| Formula | Space group | System | Theory | Result |
|---|---|---|---|---|
| Rh3SbTe5 | P2_12_12_1 | - | r2SCAN+rVV10 | theoretical density 8.80 g/cm3; decomposition energy (negative if stable) 20 meV per atom; cohesive energy per atom 4.13 eV atom⁻¹; electronic DOS g(EF) 0.59 per eV per atom |
| Cr2OCl4 | C2/m | - | r2SCAN+U+rVV10 | theoretical density 3.21 g/cm3 |
| GaAlO3 | R3c | - | derived from r2SCAN and from AFQMC on cohesion (with the RPA's size correction) | volume-normalised AFQMC cohesive energy 0.63 eV/Å³ |
| LiCr3N4 | P6_3/mmc | nonmagnetic calculation | r2SCAN | calculated energy gap 0.00 eV |
| rutile MgF2 | P4_2/mnm | - | diffusion Monte Carlo on cohesion (with LDA's fixed nodes, against r2SCAN+rVV10) | diffusion Monte Carlo correction to the cohesive energy -0.08 eV atom⁻¹ |
| Pd4SnH2 | C2 | - | r2SCAN | formation energy from the elements -0.30 eV atom⁻¹ |
| Co2FeNb3Te6 | P31m | - | r2SCAN+rVV10 | maximum on-site magnetic moment 1.65 μB; magnetization 0.00 T; energy advantage of parallel spin alignment over the best alternative arrangement -14 meV per magnetic atom |
| Sc5C2 | P6_3/mmc | - | r2SCAN | formation energy from the elements -0.49 eV atom⁻¹ |
| RhAu3Sb2 | R-3m | - | r2SCAN+rVV10 | theoretical density 12.76 g/cm3; decomposition energy (negative if stable) 171 meV per atom; cohesive energy per atom 3.89 eV atom⁻¹; electronic DOS g(EF) 0.41 per eV per atom |
| Cu2ThO4 | I4_1/a | - | r2SCAN | theoretical density 8.44 g/cm3; decomposition energy (negative if stable) 80 meV per atom; cohesive energy per atom 5.74 eV atom⁻¹ |
| YGaMoO6 | P2_1/c | - | r2SCAN+rVV10 | volume 14.6 A^3/atom |
| CoNi | P-3m1 | u: 4.0, double counting: fixed, bands: pbesol, kelvin: 600 | PBEsol+DMFT at 600 K with U = 4 eV and a fixed double counting, paramagnetic | DMFT gap in the paramagnetic phase 0.0 eV; DMFT mass renormalization 1.50; DMFT Sommerfeld coefficient per mole of formula units 18.0 mJ/(mol K²); maximum persistent local moment μ_loc (one Cartesian component, paramagnetic DMFT) 0.63 μB; maximum instantaneous local moment along a single axis (DMFT) 1.60 μB |
| beta-Nb2C | P-31m | (2-1-12) surface | r2SCAN | surface formation energy 3.02 J m-2 |
| AgCuPtS2 | I4/mmm | - | r2SCAN+rVV10 | volume 17.5 A^3/atom |
| Ag2PtZrO5 | P4/mcc | - | r2SCAN | formation energy from the elements -1.30 eV atom⁻¹ |
| Y2Sc2ZrP3 | Pnma | - | r2SCAN+rVV10 | volume 20.1 A^3/atom |